Calculated properties

crystal; symmetry; functional; remark; effective mass of electrons [m0]
BaPbF₆; R-3; DFT (PBEsol); -; 0.73
ScAuSe₂; R3m; DFT (r2SCAN); -; 0.44
Ba2SrNP; P4/mmm; HISS+SOC; -; 0.24
Zn6Te5Se; Cm; DFT (r2SCAN); -; 0.13
AgHg₂AlTe₄; I-42m; r²SCAN+rVV10; -; 0.05
CsVOBr₄; C2; DFT (r2SCAN); doubtful; 3.33
ordered Ge₀.₂Si₀.₈C; Imm2; DFT-LDA; doubtful; 0.30
GdGaO₃; C2/m; HISS; -; 0.40